{"compound": "Cu2PdTe6", "space_group": "P-31m", "method": "r2SCAN+rVV10", "ε_2 at 0.5 eV excluding the intraband (Drude) term": 124, "ε_2 at 0.75 eV excluding the intraband (Drude) term": 69, "ε_2 at 1 eV excluding the intraband (Drude) term": 59, "ε_2 at 1.25 eV excluding the intraband (Drude) term": 48, "ε_2 at 1.5 eV excluding the intraband (Drude) term": 32, "ε_2 at 2 eV excluding the intraband (Drude) term": 14}
{"compound": "Sc3Te", "space_group": "P4/mmm", "method": "r²SCAN", "ε_2 at 3 eV excluding the intraband (Drude) term": 11, "ε_2 at 5 eV excluding the intraband (Drude) term": 7.6}
{"compound": "Ca3Y2Mg4", "space_group": "P-3m1", "method": "r²SCAN", "ε_2 at 0.5 eV excluding the intraband (Drude) term": 72, "ε_2 at 0.75 eV excluding the intraband (Drude) term": 44, "ε_2 at 1 eV excluding the intraband (Drude) term": 32, "ε_2 at 1.25 eV excluding the intraband (Drude) term": 17, "ε_2 at 1.5 eV excluding the intraband (Drude) term": 11, "ε_2 at 2 eV excluding the intraband (Drude) term": 9.8}
{"compound": "CaMg4Ga", "space_group": "Pmma", "method": "r²SCAN", "ε_2 at 3 eV excluding the intraband (Drude) term": 6.9, "ε_2 at 5 eV excluding the intraband (Drude) term": 2.4}
{"compound": "Ag2SbTe", "space_group": "Amm2", "method": "r²SCAN", "ε_2 at 0.5 eV excluding the intraband (Drude) term": 65, "ε_2 at 0.75 eV excluding the intraband (Drude) term": 31, "ε_2 at 1 eV excluding the intraband (Drude) term": 28, "ε_2 at 1.25 eV excluding the intraband (Drude) term": 17, "ε_2 at 1.5 eV excluding the intraband (Drude) term": 13, "ε_2 at 2 eV excluding the intraband (Drude) term": 8.1}
{"compound": "Ca2ZrIr3", "space_group": "P63/mmc", "method": "r²SCAN", "ε_2 at 3 eV excluding the intraband (Drude) term": 14, "ε_2 at 5 eV excluding the intraband (Drude) term": 7.7}
{"compound": "PdCu4Au5", "space_group": "P4/mmm", "method": "r²SCAN", "ε_2 at 3 eV excluding the intraband (Drude) term": 7.6, "ε_2 at 5 eV excluding the intraband (Drude) term": 4.8}
{"compound": "La2Rh4AlSi3", "space_group": "P-4m2", "method": "r²SCAN", "ε_2 at 0.5 eV excluding the intraband (Drude) term": 66, "ε_2 at 0.75 eV excluding the intraband (Drude) term": 55, "ε_2 at 1 eV excluding the intraband (Drude) term": 37, "ε_2 at 1.25 eV excluding the intraband (Drude) term": 25, "ε_2 at 1.5 eV excluding the intraband (Drude) term": 20, "ε_2 at 2 eV excluding the intraband (Drude) term": 13}
{"compound": "MnRhAl2", "space_group": "P4/mmm", "method": "r²SCAN", "ε_2 at 3 eV excluding the intraband (Drude) term": 11, "ε_2 at 5 eV excluding the intraband (Drude) term": 7.3}
{"compound": "Sc3Rh5Pd2P2", "space_group": "I4/mmm", "method": "r²SCAN", "ε_2 at 0.5 eV excluding the intraband (Drude) term": 47, "ε_2 at 0.75 eV excluding the intraband (Drude) term": 34, "ε_2 at 1 eV excluding the intraband (Drude) term": 33, "ε_2 at 1.25 eV excluding the intraband (Drude) term": 24, "ε_2 at 1.5 eV excluding the intraband (Drude) term": 22, "ε_2 at 2 eV excluding the intraband (Drude) term": 23}
{"compound": "Ag2GaAl", "space_group": "R3m", "method": "r²SCAN", "ε_2 at 0.5 eV excluding the intraband (Drude) term": 73, "ε_2 at 0.75 eV excluding the intraband (Drude) term": 61, "ε_2 at 1 eV excluding the intraband (Drude) term": 45, "ε_2 at 1.25 eV excluding the intraband (Drude) term": 35, "ε_2 at 1.5 eV excluding the intraband (Drude) term": 24, "ε_2 at 2 eV excluding the intraband (Drude) term": 23}
{"compound": "TaPdTe5", "space_group": "Cmcm", "method": "r2SCAN+rVV10", "ε_2 at 3 eV excluding the intraband (Drude) term": 9.7, "ε_2 at 5 eV excluding the intraband (Drude) term": 7.2}